Calculated properties

With r²SCAN with semicore states, we obtain for an O atom (bonded to 1 In and 2 Ga at 1.86 to 2.11 Å) in amorphous In-Ga-O with In:Ga = 1:2 (quenched sample no. 6, free of defects) (remark: such values missed their lab check; a learned potential made the glass) a quadrupole coupling C_Q of ¹⁷O of 5.41 MHz.
With RPBE//rev-vdW-DF2, we obtain for the reaction Ti(N(CH3)2)3(Cp)* → Ti(cyclo[CCHCHCHCH])(N(CH3)2)3* + H* on Si-terminated C54-TiSi2(111) precovered with 17.6 Ti per nm² (slab cell with a surface area of 1.82 nm²) (remark: the program warned about an electronic state; the clean surface was searched harder than the layer; it binds differently on the clean surface) an energy of the transition state less that on the clean surface, both relative to the gas of -2.65 eV.
Calculations on the reaction Ru(Me-amd)2(CO)2* → Ru(Me-amd)2(CO)* + CO* on Ru(10-15) precovered with 5.9 NH per nm² (1.69 nm² cell, Me-amd: N,N'-dimethylacetamidinate) with harmonic transition-state theory on rev-vdW-DF2 (remark: this method missed its lab check on clean surfaces' barriers; the layer rearranges into a higher form than its reference, and a lower one may exist; the search may have missed a lower arrangement of the layer; may be too fast, as any rise to the separated fragments isn't counted) yield a log10 of the forward rate constant in s⁻¹ (200 °C) of 9.2, a log10 of the forward rate constant in s⁻¹ (300 °C) of 9.8 and a log10 of the forward rate constant in s⁻¹ (400 °C) of 10.3.
Calculations on an O atom (in O2; bonded to O, and to Si of the surface) of reacted O3 (split into O (on N) and O2 (on Si)) on amorphous Si$_3$N$_4$ (F: 4.3 nm⁻², NH: 4.3 nm⁻²) (adsorbed at a surface density of 0.86 × 10¹⁴ per cm²) with r²SCAN on r²SCAN+rVV10 geometries (remark: one small patch, and a learned potential made the glass; the surface is metastable, as it has a lower form; other products may be lower) yield a Bader charge of O (ground state) of -0.78 e, a Bader charge of O (with the core hole, counting its charge) of -0.46 e and an adsorbate's gain of Bader electrons with the core hole (which overstates the charge transfer) of 0.37.
Calculations on a surface Cu atom (bonded to H and 9 Cu; 0.1 Å above the adsorbate-free surface's top heavy atom; one of 3 alike) beside the adsorbed product of the step Et* → CH2=CH2* + H* (earlier: Et is adsorbed alone) on clean Cu(111) surface (adsorbed at a surface density of 1.14 × 10¹⁴ per cm²) with RPBE ΔSCF on r²SCAN+rVV10 geometries (remark: the product may have lower forms) yield a core-level Cu 2p3/2 binding energy (from the Fermi level, calibrated to one measured line) of 932.72 eV and a core-level Cu 2p3/2 binding-energy shift (relative to the substrate's own line) of -0.10 eV.
Calculations on interstitial O in amorphous In-Ga-Zn oxide (In:Ga:Zn = 2:1:3) (at a site where it rests at charge 0 as a peroxide ion, with O bonded to Zn at 1.95 Å, Zn at 2.13 Å, In at 2.24 Å, and O bonded to Zn at 2.02 Å, Ga at 2.16 Å, Zn at 2.47 Å) with HSE06 (relaxed in HSE06) (remark: a learned potential made the glass; not checked against measurements, and a related check on crystals missed; the RPA puts such levels lower in energy; one site in one model) yield a transition level below conduction band (0/-2) of 0.85 eV.
Calculations on *H$_2$O → *OH + *H on PF$_3$*-precovered Mo(110), 3.6 PF$_3$* nm⁻² (slab cell with a surface area of 1.12 nm²) with optB88-vdW//rev-vdW-DF2 (remark: the same calculation in rev-vdW-DF2 missed its lab check on clean surfaces' barriers) yield an activation barrier from the adsorbed reactant of 0.49 eV, a reverse activation barrier from the separately adsorbed products of 1.71 eV and an energy of the transition state less that on the clean surface, both relative to the gas of -0.29 eV.
With rev-vdW-DF2, we obtain for the reaction Co(tmeda)Cl2(g) + 5/3 Al(N(CH3)2)3(g) → CoAl(s) + 2/3 AlCl3(g) + 5 CH3NCH2(g) + 3/2 C2H4(g) + 2 HCN(g) + 9/2 H2(g) + CH4(g) (tmeda: tetramethylethylenediamine) (remark: this method missed its lab check, putting depositions too far uphill) an electronic reaction energy of 8.83 eV, a reaction free energy with each gas at 1 bar (200 °C) of -1.52 eV, a reaction free energy with each gas at 1 bar (300 °C) of -3.31 eV and a reaction free energy with each gas at 1 bar (400 °C) of -5.11 eV.
With DFT-r2SCAN, we obtain for indium diffusion via vacancies in trigonal Ni$_2$Al$_3$ in P$\bar{3}$m1 (begun from In on an Ni site and an Ni vacancy, lowest pair configuration with In relocated to an Al site) (remark: this method missed its lab check; an upper bound) an activation energy of diffusion at a fixed vacancy concentration of 1.75 eV.
With DFT-r2SCAN, we obtain for the (Mg$_\text{In}$ + Mg$_\text{In}$) complex in c-In$_2$O$_3$ (charge 0, on the In site with 6 O at 2.13 to 2.23 Å, atom: Mg with 5 O at 1.98 to 2.15 Å, part of the defect) a Bader charge of Mg (ground state) of 1.69 e.
Calculations on HF$_2$⁻ attack on a SiF$_3$-Ge(SiH$_3$)$_3$ cluster representing SiGe with Si–Ge bond rupture in aqueous medium (extra explicit waters: 3, etchant: 1 M, mechanism: associative) with ωB97M-V/SMD//B3LYP-D4 (remark: this method missed its lab check; the vibrations don't confirm a saddle; ωB97M-V's barriers for Ge and SiGe are far above those from measured etch rates) yield a Gibbs energy barrier at 25 °C (largest rise from the reactants or any minimum reached first) of 19.6 kJ/mol, a log10 of the Eyring rate per bond in s⁻¹ (25 °C, 1 mol/L of etchant) of 9.4 and a log10 of the second-order Eyring rate constant per bond in L mol⁻¹ s⁻¹ (25 °C, dilute limit) of 9.4.
Calculations on an ordered monolayer of the carboxylic acid C12H24O2 (R-COOH → RCOO* + ½ H2, R = undecyl) on bare Ni(111) (3.85 molecules per nm², 1 per cell) with rev-vdW-DF2 (remark: not checked against measurements; uncertain by about 0.2 μB) yield a change in the ferromagnetic slab's spin moment on coating of 0.1 μB per molecule.
Calculations on gaseous GaH3(py) (name: trihydrido(pyridine)gallium) with G0W0@ωB97X-D3(BJ)//ωB97X-D3(BJ) (remark: not checked against measurements) yield a binding energy of occupied level 2 (counted from the highest, with levels of like energy grouped) of 9.9 eV, a binding energy of occupied level 3 (counted from the highest, with levels of like energy grouped) of 10.6 eV, a binding energy of occupied level 4 (counted from the highest, with levels of like energy grouped) of 11.4 eV, a binding energy of occupied level 5 (counted from the highest, with levels of like energy grouped) of 11.6 eV, a binding energy of occupied level 6 (counted from the highest, with levels of like energy grouped) of 14.0 eV and a binding energy of occupied level 7 (counted from the highest, with levels of like energy grouped) of 14.0 eV.
Calculations on a C atom (in CH3; bonded to 3 H, and to Si of the surface) of reacted Pt(MeCp)Me3 (split into C8H13Pt (on Si) and CH3 (on Si)) on unpassivated silicon (100) in the p(2×2) tilted-dimer structure (adsorbed at a surface density of 0.85 × 10¹⁴ per cm²) with PBEsol ΔSCF on r²SCAN+rVV10 geometries (remark: not checked against measurements; other products may be lower) yield a core-level C 1s binding-energy shift (relative to C bonded to 3 H and Pt in gaseous Pt(MeCp)Me3) of -0.32 eV.
Calculations on decomposition of adsorbed Ir(CH$_2$CHCH$_2$)(CO) to adsorbed Ir(CO) and adsorbed CH$_2$CHCH$_2$ on the Ir(100) surface with rev-vdW-DF2 (remark: this method missed its lab check) yield an activation barrier from the adsorbed reactant of 0.35 eV.
Calculations on a Si atom (bonded to 3 O at 1.61 to 1.66 Å and 1 Si at 2.41 Å; 1.4 Å from the defect's centre; 5.3 Å into the amorphous SiO2 from the electrode's outer plane) at an O vacancy (4.1 Å into the amorphous SiO2 from the electrode's outer plane) in a stack of amorphous HfO2 and amorphous SiO2 between TiN(001) electrodes with 1.7 more O per nm² with LAK ΔSCF on r²SCAN geometries (remark: atoms' shifts narrowly missed their lab check; one small model of the interface; the stack has a lower, rebuilt form; the frozen core made Si's shifts 12% too large in test molecules) yield a core-level Si 2p binding-energy shift (relative to the same atom without the defect) of -1.03 eV.